First-principles data

In3AlN3As [P3m1], neutral N vacancy (site 3 of 3), 32-atom cell, from the pure elements by HSE06 hybrid DFT (remark: doubtful: it includes the strain energy of another functional's geometry) → energy of formation 2.25 eV
HfTa2V3C6 [P4mm], neutral tantalum monovacancy (v_Ta) (site 1 of 2), 48-atom cell, from the pure elements by r2SCAN meta-GGA → energy of formation 4.59 eV
Nb3Mo5CN7 [Pm], neutral antisite niobium on the molybdenum sublattice (NbMo) (site 2 of 5), 32-atom cell, from the pure elements by rev-vdW-DF2 (remark: doubtful: it includes the strain energy of another functional's geometry) → energy of formation -1.29 eV
Mo4C3 [R3m], neutral Mo vacancy (site 1 of 4), 28-atom cell, Mo-rich by r2SCAN+SOC (remark: doubtful: it includes the strain energy of another functional's geometry) → energy of formation 2.50 eV
SrMg6Ga2 [P4/mmm], neutral strontium monovacancy (VSr), 36-atom cell, from the pure elements by HSE06 hybrid DFT (remark: doubtful: it includes the strain energy of another functional's geometry) → energy of formation 3.22 eV
La2AuGa7 [P-4m2], neutral He interstitial, 30-atom cell, from the pure elements by PET-OMAD-S (machine-learned potential) → energy of formation 1.46 eV
Sn5GeSe6 [C2/m], neutral antisite tin on the selenium sublattice (SnSe) (site 2 of 2), 36-atom cell, from the pure elements by DFT-LDA (remark: doubtful) → energy of formation 1.59 eV
SrGe2As2, neutral Ge vacancy in a sheet, 35-atom cell, from the pure elements by DFT (PBEsol) → energy of formation 1.17 eV
La5Ru3Ga2 [I213], neutral antisite ruthenium on the lanthanum sublattice (RuLa) (4-fold site), 40-atom cell, from the pure elements by r2SCAN meta-GGA (remark: doubtful) → energy of formation 2.06 eV
HfTiPt2Se8 [C2], neutral antisite titanium on the platinum sublattice (TiPt) (site 1 of 2), 36-atom cell, from the pure elements by r2SCAN+D3(BJ) → energy of formation -2.66 eV
CdO [P63mc], neutral oxygen monovacancy (VO) (site 2 of 2), 32-atom cell, O-rich by r2SCAN meta-GGA → energy of formation 2.70 eV
Ta5W6Mo [Immm], neutral Ta-on-W antisite (next to 1 Mo and 7 Ta), 24-atom cell, from the pure elements by HSE06 hybrid DFT (remark: doubtful: it includes the strain energy of another functional's geometry) → energy of formation 0.19 eV
In3Ga3N4As2 [Cm], neutral In vacancy (next to 3 N), 36-atom cell, from the pure elements by SevenNet-l3i5 (machine-learned potential) → energy of formation 2.21 eV
Hf4O [Pm-3m], neutral native oxygen interstitial (O_i), 40-atom cell, Hf-rich by HSE06 hybrid DFT (remark: doubtful: it includes the strain energy of another functional's geometry) → energy of formation 0.38 eV
Sr3Ca4 [I4/mmm], neutral calcium monovacancy (VCa) (next to 8 Ca and 6 Sr), 35-atom cell, Ca-rich by r2SCAN+rVV10 → energy of formation 0.86 eV
Ba3Zn4Ge2 [C2/m], neutral Ba vacancy (site 2 of 2), 27-atom cell, from the pure elements by HSE06 hybrid DFT (remark: doubtful: it includes the strain energy of another functional's geometry) → energy of formation 2.56 eV
MgZn3S2Se2 [Pm], neutral antisite magnesium on the zinc sublattice (MgZn) (site 3 of 3), 32-atom cell, from the pure elements by DFT (PBEsol) → energy of formation -1.13 eV
SrRh6Ge3Si [P-6m2], neutral carbon at an interstitial site (C_i), 33-atom cell, from the pure elements by mBEEF (remark: doubtful: it includes the strain energy of another functional's geometry) → energy of formation 2.14 eV
Ni3C [P6322], neutral antisite carbon on the nickel sublattice (CNi), 24-atom cell, Ni-rich by DFT (PBEsol) → energy of formation 3.16 eV
CaMg2AsSb [P3m1], neutral magnesium monovacancy (VMg) (4-fold site), 45-atom cell, from the pure elements by DFT (PBEsol) (remark: doubtful) → energy of formation 2.35 eV
HfTaNbN3 [P3m1], neutral tantalum monovacancy (VTa) (site 2 of 2), 48-atom cell, from the pure elements by MACE-MPA-0 (machine-learned potential) → energy of formation 1.68 eV
ordered Ga0.5Al0.5P [P3m1], neutral aluminum monovacancy (VAl), 36-atom cell, from the pure elements by PBEsol+D3 (remark: doubtful: it includes the strain energy of another functional's geometry) → energy of formation 5.06 eV
CsCu4S3 [P4/mmm], neutral Cs vacancy, 32-atom cell, from the pure elements by r2SCAN meta-GGA → energy of formation 2.53 eV
Nb3Ru5B2 [P4/mbm], neutral boron monovacancy (VB), 40-atom cell, from the pure elements by HSE06 hybrid DFT (remark: doubtful: it includes the strain energy of another functional's geometry) → energy of formation 2.34 eV
ordered GeS0.375Se0.625 [P1], neutral antisite sulfur on the selenium sublattice (SSe) (site 3 of 4), 32-atom cell, from the pure elements by r2SCAN meta-GGA (remark: doubtful: it includes the strain energy of another functional's geometry) → energy of formation -0.18 eV
Hf2ZrRhAu2Al3 [Amm2], neutral antisite hafnium on the gold sublattice (HfAu), 36-atom cell, from the pure elements by HSE06 hybrid DFT (remark: doubtful: it includes the strain energy of another functional's geometry) → energy of formation 3.73 eV
BaSrW2O8 [I-4m2], neutral O vacancy (site 1 of 2), 36-atom cell, from the pure elements by LAK (remark: doubtful: it includes the strain energy of another functional's geometry) → energy of formation 5.42 eV
TiMo2Ge6 [C222], neutral antisite titanium on the germanium sublattice (TiGe) (next to 5 Ge, 2 Mo and 3 Ti), 36-atom cell, from the pure elements by optB88-vdW (remark: doubtful: it includes the strain energy of another functional's geometry) → energy of formation -0.28 eV
Sc2AlSi2 [Immm], neutral silicon monovacancy (VSi), 40-atom cell, from the pure elements by r2SCAN meta-GGA → energy of formation 1.94 eV
PdNi7Ge2Si6 [Pm], neutral nickel monovacancy (VNi) (next to 4 Ni and 6 Si), 32-atom cell, from the pure elements by MACE-MPA-0 (machine-learned potential) → energy of formation 2.13 eV
Pd3AgCu2 [P4/mmm], neutral Ag vacancy, 24-atom cell, from the pure elements by PET-OMat-S (machine-learned potential) → energy of formation 1.50 eV
Mn2Rh6B [Fm-3m], neutral native boron interstitial (B_i), 36-atom cell, from the pure elements by DFT (PBEsol) → energy of formation -0.22 eV